CeRu₂CP (space group #63), +1.5% biaxial strain in the (001) plane
functional: r²SCAN
longest center-to-vertex distance in the Ce coordination polyhedron: 2.679 Å
εzz (z normal to the (001) plane): -1.226 %

La₃CeCu₂O₈ (space group #38)
functional: GGA-PBEsol
longest center-to-vertex distance in the Ce coordination polyhedron: 2.257 Å

CeAs₅ (space group #11), at 3 GPa
functional: GGA-PBEsol
longest center-to-vertex distance in the Ce coordination polyhedron: 3.199 Å
ΔV/V: -4.403 %